Simulation summary

α-cristobalite SiO₂(101) surface with 4.9 single silanol groups/nm², reaction O-GeH3* + NH3 → O-GeH2(NH2)* + H2 (co-reactant's ligand exchange; following O-H* + Ge2H6 → O-GeH3* + GeH4; the grafted Ge is bonded to one O of the surface; GeH3 = germyl), periodic cell with a 1.63 nm² cross section by HSE06-D3(BJ)//r2SCAN+rVV10 -> vacuum-aligned lowest empty level of the slab after reaction and purge of any gaseous product -0.93 eV
(10-14)-oriented MnCl₂ surface, reaction Mn(SCH3)2* → Mn vacancy + Mn(SCH3)2(g) at a top Mn atom (originally bonded to 5 Cl), lateral cell area of 1.58 nm² by ωB97M-V//r2SCAN+rVV10 (remark: not checked against measurements) -> energy to desorb the etch product 3.79 eV